First-principles data

* pyrochlore Tc2Nd2O7(110) surface: r2SCAN meta-GGA (remark: 4f levels left out) ionization energy 3.9 eV
* Mg2CdTe3 in Cc, (010) surface: r2SCAN meta-GGA ionization energy 6.0 eV